Crystal  Symmetry  System  Theory  Remark  Result
MgHgS2  Cm  (010) surface, 5.7 Å film  WC  doubtful: it includes the strain energy of another functional's geometry  surface energy γ 0.5 J/m²
(10-10)-oriented hexagonal Zr3RhPd2Al3 surface  No. 189  18.5 Å thick film  GGA-PBEsol  -  density of states N(E) averaged over approximately E_F ± 0.2 eV 0.750 states/eV per atom
(110)-oriented tetragonal MgSO4 surface  No. 141  9.3 Å thick film  r2SCAN+rVV10  -  ionization potential 8.3 eV
orthorhombic HfW2RuO8  No. 35  -  PET-OMAD-S (machine-learned potential)  -  Voigt–Reuss–Hill shear modulus 95.27 GPa; Young's modulus (Voigt–Reuss–Hill average) 252.7 GPa; Poisson's ratio (Voigt–Reuss–Hill average) 0.326; longitudinal acoustic velocity (polycrystalline average) 6.249 km/s; v_t (polycrystal) 3.174 km/s; Debye temperature Θ_D from the average sound velocity 471.3 K
Fe3PtNi4  R-3m  neutral Pt vacancy, 32-atom cell  r2SCAN meta-GGA  -  mean radial displacement of the defect's first coordination shell (positive outward) -0.076 angstrom; displacement d_max of the most displaced host atom 0.097 angstrom
(100)-oriented monoclinic InAl5As6 surface  No. 5  12.2 Å thick film  r2SCAN+D4  -  surface energy γ 0.9 J/m²
monoclinic AgAuTa2S6  No. 12  -  MACE-MPA-0 (machine-learned potential)  -  Voigt–Reuss–Hill shear modulus 27.70 GPa; Young's modulus (Voigt–Reuss–Hill average) 74.45 GPa; Γ-point frequency of the computational cell's topmost phonon branch 367.1 cm⁻¹; mixing energy relative to AgTaS3 and AuTaS3 in the Cmcm structure -8.599 meV/atom; Poisson's ratio (Voigt–Reuss–Hill average) 0.344; longitudinal acoustic velocity (polycrystalline average) 3.937 km/s
tetragonal TiCo8  No. 139  neutral v_Co (next to 10 Co and 2 Ti), 27-atom simulation cell  GGA-PBEsol  doubtful  density of states N(E) averaged over approximately E_F ± 0.4 eV 1.166 states/eV per atom; degree of spin polarisation around E_F -52.91 %; net spin magnetisation per cell 30.26 Bohr magnetons; largest local magnetic moment (spin contribution) 1.545 Bohr magnetons
(110)-oriented orthorhombic ScTaCo2Bi2 surface  No. 31  7.7 Å thick film  HSE06 hybrid DFT  -  calculated minimum direct band gap 0.654 eV
rhombohedral Ag6BiAsO8  No. 146  -  GGA-PBEsol  doubtful: it relaxed to a cell whose proportions differ from the given one's by over 8%  cell volume per atom 14 Å³/atom
monoclinic Ti5InBi2  No. 15  neutral In_Bi, 32-atom cell, μ_i = μ_i(pure element)  rMS-RPBEl  doubtful: it includes the strain energy of another functional's geometry  E_form 0.2 eV
chalcopyrite-type ZnSnP2  -  Pt_Sn, substituted fraction x = 1/10  r2SCAN meta-GGA  -  a-axis lattice constant 5.643 angstrom; unit-cell parameter c 11.15 angstrom; average nearest-neighbor distance at the 4-coordinate dopant site 2.318 angstrom; ΔV_atom/V_atom -1.752 %
(010)-oriented monoclinic ScAlO3 surface  No. 11  8.1 Å thick film  rigid-ion Morse (force field)  -  surface energy γ 1.9 J/m²
trigonal InGa3Te2Se2  No. 156  neutral In_Se (site 3 of 4), 48-atom cell, μ_i = μ_i(pure element)  r2SCAN+D4  -  E_form 2.8 eV
monoclinic ordered In0.5Al0.5Se  No. 9  -  HISS  -  calculated minimum direct band gap 1.357 eV; hole eff. mass (directional harmonic avg.) 0.497 mₑ
SnCd3Se4  I-42m  -  PET-MAD-S 1.6 (machine-learned potential)  -  cell volume per atom 31 Å³/atom
triclinic ScHf5N5  No. 2  neutral N_i, 33-atom simulation cell  optB88-vdW  -  density of states N(E) averaged over approximately E_F ± 0.4 eV 0.301 states/eV per atom
triclinic Pd2BiO4  No. 2  Pb_Pd (site 3 of 4), substituted fraction x = 1/8  TM  -  density of states N(E) averaged over approximately E_F ± 0.4 eV 0.180 states/eV per atom
(110)-oriented tetragonal Au2AgAl surface  No. 123  4.4 Å thick film  AM05  -  work function 4.3 eV
triclinic K2Sb2STe3  No. 1  -  HSE06 hybrid DFT  -  cell volume per atom 39 Å³/atom
(010)-oriented monoclinic TlHClBr surface  No. 8  12.5 Å thick film  HISS  -  calculated minimum direct band gap 4.749 eV
rhombohedral CoPdNi3  No. 160  -  DFT-LDA  -  net magnetic moment μ 0.8 μB/atom
cubic ScCu4Al  No. 216  Sn_Al, substituted fraction x = 1/4  HSE06 hybrid DFT  -  density of states N(E) averaged over approximately E_F ± 0.4 eV 0.218 states/eV per atom
Ta3Ag2  -  (110)-oriented slab, ≈7-Å-thick layer  HSE12s  -  work function 4.6 eV